First-principles data

WNiSi (Amm2, #38) by r²SCAN -> electronic density of states near the Fermi level (within about 0.4 eV) 0.575 states/eV per atom
V2Sn3S8Se2 (P3m1), +3% biaxial strain in the (0001) plane by GGA-PBEsol -> electronic density of states near the Fermi level (within about 0.4 eV) 0.455 states/eV per atom, near-E_F spin polarization 76.49 %, largest atomic spin magnetic moment 1.321 Bohr magnetons
BiTaPI (P3m1, #156) by DFT-LDA -> electronic density of states near the Fermi level (within about 0.4 eV) 0.687 states/eV per atom
AlB₇Sb₈ (P6̄m2, #187) by rev-vdW-DF2 -> electronic density of states near the Fermi level (within about 0.4 eV) 0.302 states/eV per atom
La5Sb3 (P63/mcm), on the lattice of La5Pb3 by GGA-PBE -> electronic density of states near the Fermi level (within about 0.4 eV) 1.158 states/eV per atom
HfNb₂VO₈ (Cmmm, #65), +1.6% axial strain in the [001] direction by r²SCAN (remark: doubtful: the average over energy may be far from the value at the Fermi level itself, and can even change the other way) -> electronic density of states near the Fermi level (within about 0.4 eV) 0.200 states/eV per atom
Li₆Pb₅Al (P3m1, #156), lattice parameters set to Li₆In₅Al values by GGA-PBE -> electronic density of states near the Fermi level (within about 0.4 eV) 0.285 states/eV per atom
Pt4GeSi (C2/m) by GGA-PBE -> electronic density of states near the Fermi level (within about 0.4 eV) 0.355 states/eV per atom
W₃ReO₁₂ (P4/mmm, #123) by WC (remark: doubtful) -> electronic density of states near the Fermi level (within about 0.4 eV) 0.116 states/eV per atom
Zr₂SeTe₃ (P3m1, #156), -1.2% axial strain in the [11̄00] direction by DFT-LDA -> electronic density of states near the Fermi level (within about 0.4 eV) 0.443 states/eV per atom
Si6Ge5Sn (P3m1) by SCAN -> electronic density of states near the Fermi level (within about 0.4 eV) 0.063 states/eV per atom
Ag₅Pb₂O₆ (P3̄1m, #162), under biaxial strain of -1% in the (112̄0) plane by GGA-PBE -> electronic density of states near the Fermi level (within about 0.4 eV) 0.115 states/eV per atom, elastic strain energy 1.372 meV per atom, average in-plane normal stress (+ tensile, − compressive) -1.270 GPa
TeSeO6 (P6/mmm) by DFT-LDA (remark: doubtful) -> electronic density of states near the Fermi level (within about 0.4 eV) 0.254 states/eV per atom
LiNbP₃O₁₀H (C2, #5), lattice parameters set to LiVP₃O₁₀H values by GGA-PBE (remark: doubtful) -> electronic density of states near the Fermi level (within about 0.4 eV) 0.442 states/eV per atom
TiSnSe₄ (Imma, #74), under biaxial strain of -1.5% in the (001) plane by GGA-PBE -> electronic density of states near the Fermi level (within about 0.4 eV) 0.338 states/eV per atom
Sr₅Al₉ (R3̄m, #166), under biaxial strain of +2% in the (0001) plane by GGA-PBE -> electronic density of states near the Fermi level (within about 0.4 eV) 0.452 states/eV per atom, elastic strain energy 6.043 meV per atom, average in-plane normal stress (+ tensile, − compressive) 1.887 GPa
W3SnS8 (Imm2) by r2SCAN+D3(BJ)-ATM -> electronic density of states near the Fermi level (within about 0.4 eV) 0.165 states/eV per atom
Ni₅Se₈ (C2/m, #12) by r2SCAN+rVV10 -> electronic density of states near the Fermi level (within about 0.4 eV) 0.567 states/eV per atom
HfZrMo4N6 (R3), -1.6% biaxial strain in the (0001) plane by GGA-PBE -> electronic density of states near the Fermi level (within about 0.4 eV) 0.390 states/eV per atom, elastic strain energy 10.85 meV per atom, average in-plane normal stress (+ tensile, − compressive) -10.20 GPa
Ta₄Co₇Cu (C2/m, #12), +1% biaxial strain in (100), no Poisson relaxation by AM05 -> electronic density of states near the Fermi level (within about 0.4 eV) 1.360 states/eV per atom, elastic strain energy 4.898 meV per atom, average in-plane normal stress (+ tensile, − compressive) 6.054 GPa
TaZrTi2Si8 (Amm2) by r2SCAN+SOC -> electronic density of states near the Fermi level (within about 0.4 eV) 0.323 states/eV per atom
Sc₂Ge₃Te₆ (R3m, #160), under biaxial strain of +1% in the (0001) plane by DFT-LDA -> electronic density of states near the Fermi level (within about 0.4 eV) 0.253 states/eV per atom, elastic strain energy 1.510 meV per atom, average in-plane normal stress (+ tensile, − compressive) 0.856 GPa
B2 MgY, initial space group: Pmma by r²SCAN -> electronic density of states near the Fermi level (within about 0.4 eV) 0.972 states/eV per atom, VRH shear modulus G 27.64 GPa, modulus of elasticity (Hill average) 68.48 GPa, energy relative to the CsCl-type phase 0.070 meV per atom, Voigt-Reuss-Hill Poisson ratio ν_VRH 0.239, longitudinal sound velocity v_l (polycrystalline) 4.878 km/s; vs measured: shear modulus = 26.8 GPa (Voigt average from measured stiffnesses)
B13C2 (R-3m), -0.75% biaxial strain in the (10-10) plane by GGA-PBEsol -> electronic density of states near the Fermi level (within about 0.4 eV) 0.201 states/eV per atom
ZrTi₃Si₈ (Amm2, #38) by SCAN (remark: doubtful: the average over energy may be far from the value at the Fermi level itself, and can even change the other way) -> electronic density of states near the Fermi level (within about 0.4 eV) 0.265 states/eV per atom
NbMo3Se8 (Pmm2), -3% uniaxial strain along [001] by PW91 -> electronic density of states near the Fermi level (within about 0.4 eV) 0.281 states/eV per atom
Sb₄NBr (P3m1, #156) by DFT-LDA -> electronic density of states near the Fermi level (within about 0.4 eV) 0.369 states/eV per atom
NaW₂O₄ (Fd3̄m, #227) by GGA-PBE (remark: doubtful: the cells may be in different spin or electronic states, so their differences needn't come from the stated change) -> electronic density of states near the Fermi level (within about 0.4 eV) 0.677 states/eV per atom
WMo₂ReS₈ (P3m1, #156) by PBE+D3(BJ) -> electronic density of states near the Fermi level (within about 0.4 eV) 0.257 states/eV per atom, near-E_F spin polarization 6.98 %, largest atomic spin magnetic moment 0.159 Bohr magnetons
C14 TiCr₂ (P6₃/mmc, #194) by rVV10 -> electronic density of states near the Fermi level (within about 0.4 eV) 0.780 states/eV per atom
HfTi₃Si₄ (Pmc2₁, #26) by PW91 -> electronic density of states near the Fermi level (within about 0.4 eV) 0.385 states/eV per atom
Y-123 (YBa₂Cu₃O₇), under biaxial strain of +1% in the (001) plane by r²SCAN -> electronic density of states near the Fermi level (within about 0.4 eV) 0.263 states/eV per atom, elastic strain energy 2.566 meV per atom, average in-plane normal stress (+ tensile, − compressive) 3.071 GPa